HgBeTe2 (space group #122), temperature: 600, bands: hse06, carriers: electrons, doping: 19 by perturbation theory (r²SCAN) => optical dielectric constant (AMSET input) 9.5
ZnBeTe2 (space group #115) by perturbation theory (r²SCAN) => optical dielectric constant (AMSET input) 7.4